Formula & Space group & System & Method & Remark & Result \\
\hline
fragmentation of a free Ag(C$_{2}$H$_{4}$) molecule into C$_{2}$H$_{4}$⁺ + Ag⁻ by inelastic electron scattering & - & - & CCSD(T)//ωB97X-D3(BJ) & not checked against measurements & thermodynamic energy threshold E$_{thr}$ at 0 K 9.28 eV \\
C-doped InP (F-43m, 6.25% of In sites substituted, 1.2×10²¹ cm⁻³) & - & periodic array of neutral dopants, at the undoped r2SCAN+rVV10 lattice, site symmetry 3m, no spin-orbit coupling & r2SCAN & not checked against measurements; another form is close in energy, and other methods may prefer it & doping-induced shift of the lowest level of the split valence band edge (minority spin) -0.054 eV; host VBM character of the lowest VBM-derived minority-spin level 55 %; doping-induced shift of the second-lowest level of the split valence band edge (minority spin) 0.134 eV; minority-spin spectral weight carried by the second-lowest level arising from the splitting of the valence band maximum (VBM) 16 %; shift on doping of the third-lowest level into which the valence band edge splits (minority spin) 1.207 eV; spectral weight of the third-lowest level into which the valence band edge splits (minority spin) 9 % \\
Gd-doped wurtzite AlN with Gd on 8.33% of cation sites & - & unstressed, disorder represented by a single Al$_{44}$Gd$_{4}$N$_{48}$ quasirandom cell & r2SCAN & - & longitudinal acoustic velocity along c (open circuit) 9.59 km/s \\
bare Mo(110) & - & MoO2Cl2 adsorbed on a full inhibitor layer of 3-hexyne (bound by hexyne → C6H9* + ½ H2; 3.3 per nm²), less one molecule per cell,, 1.54 nm² cell & r2SCAN+rVV10 & not checked against measurements & molecular E$_{ads}$, negative for exothermic adsorption -4.70 eV \\
α-cristobalite SiO2(101) with 4.9 single silanols per nm² & - & N atom (in C4H14HfN3; bonded to 2 C and Hf; one of 2 alike) of the adsorbed product of the step O-Hf(C5H5)(NMe2)2* + NH3 → O-Hf(NH2)(NMe2)2* + CpH (earlier: HfCp(NMe2)3 binds at O-H and loses NMe2 as HNMe2), coverage 0.61 per nm² & HSE06 ΔSCF on r2SCAN+rVV10 geometries & its lab check passed, but had no case like this; the product may have lower forms & N 1s XPS peak position on a binding-energy scale zeroed at the adsorbate-free surface's vacuum level and calibrated with one measured line 403.07 eV \\
IGZO & P2/m, no. 10 & Hf–Hf defect pair (Hf$_{\mathrm{In}}$–Hf$_{\mathrm{In}}$), Ga/Zn row ordering, q = +2, In site with 6 In–O bonds of 2.17–2.23 Å & r2SCAN & such values missed their lab check & initial-state O 1s core-level binding-energy shift relative to the perfect crystal, averaged over 2 atoms 1.3 Å from the defect center 0.53 eV; initial-state O 1s core-level binding-energy shift relative to the perfect crystal, averaged over 2 atoms 2.6 Å from the defect center 0.47 eV; initial-state O 1s core-level binding-energy shift relative to the perfect crystal, averaged over 2 atoms 2.8 Å from the defect center 0.47 eV; initial-state O 1s core-level binding-energy shift relative to the perfect crystal, averaged over 2 atoms 3.1 Å from the defect center 0.69 eV; initial-state O 1s core-level binding-energy shift relative to the perfect crystal, averaged over 2 atoms 3.4 Å from the defect center 0.46 eV; initial-state O 1s core-level binding-energy shift relative to the perfect crystal, averaged over 2 atoms 3.6 Å from the defect center 0.43 eV \\
rutile TiO$_{2}$ with 1 Ti replaced by Ba and 2 O by F in a supercell of 16 formula units & - & lowest-energy configuration found, relaxed to zero stress, space group P1, parent rutile axes with a ≤ b & r2SCAN+rVV10 & not checked against measurements; the rutile cell is partly reconstructed; the rutile cell can't hold a distortion that may lower it; undoped rutile TiO2 comes out much too soft; includes local shifts around the defects & mean Ti polar displacement along the a axis 0.012 Å; mean polar off-centring of titanium along the b axis 0.066 Å; average polar displacement of Ti along c 0.032 Å; point-charge polarization with formal ionic charges 14.2 μC/cm² \\
[Zr(C$_{2}$H$_{5}$O$_{2}$)(OH)$_{3}$(H$_{2}$O)](aq) & - & distorted octahedral, singlet, ligand bound by 1 alcohol O and 1 alcohol OH, protonated at coordinated alcohol O; ligand, in any protonation state: ethylene glycol & ωB97M-V/SMD//B3LYP-D4 with no outer waters & - & IAO charge on Zr 1.69 e; intrinsic atomic orbital charge on the ethylene glycol ligand -0.35 e; mean IAO partial charge on the OH ligands -0.49 e; total IAO partial charge of the H₂O ligand 0.15 e; most positive IAO partial charge among the hydrogen atoms 0.433 e \\
reaction Ru(dmpd)2(g) + 14 O2(g) → Ru(s) + 14 CO2(g) + 11 H2(g) & - & dmpd: 2,4-dimethylpentadienyl & ωB97M(2) with measured sublimation enthalpies & the same calculation in ωB97M-V missed its lab check & ΔH$_{r}$ at 298 K -57.09 eV \\
gas-phase abstraction Ir(EtCp)(cod) + OH → Ir(cyclo[CH2CH2CHCHCH2CHCHCH])(EtCp) + H2O & - & cod: 1,5-cyclooctadiene & transition-state theory with Eckart tunneling on ωB97M-V//ωB97X-D3(BJ) & not checked against measurements; overstated, as the saddle lies below the reactants & log10 k$_{HPL}$ at 100 °C (k in cm³/molecule/s) -11.3; log10 k$_{HPL}$ at 200 °C (k in cm³/molecule/s) -11.7; log10 k$_{HPL}$ at 300 °C (k in cm³/molecule/s) -11.9; log10 k$_{HPL}$ at 400 °C (k in cm³/molecule/s) -12.1 \\
van der Waals homobilayer of ZrSe$_{2}$ (twist angle θ = 0°, AbC BcA stacking) & - & bottom-up stacking notation, uppercase anions & optB86b-vdW & not checked against measurements & frequency of the shearing vibration between rigid layers 9.2 cm⁻¹; interlayer breathing mode of rigid layers 30.8 cm⁻¹ \\
cobalt & Fm$\bar{3}$m, no. 225 & substitutional vanadium dopant & RPBE & this method missed its lab check & change in defect formation energy at -1.5% volumetric strain under hydrostatic deformation 21 meV; change in defect formation energy at +1.5% volumetric strain under hydrostatic deformation -21 meV; formation energy relative to the unstrained crystal at -2% biaxial strain in the (111) plane 42 meV; formation energy relative to the unstrained crystal at +2% biaxial strain in the (111) plane -37 meV; change in defect formation energy at -1% strain under uniaxial stress along [100] 4 meV; change in defect formation energy at +1% strain under uniaxial stress along [100] -4 meV \\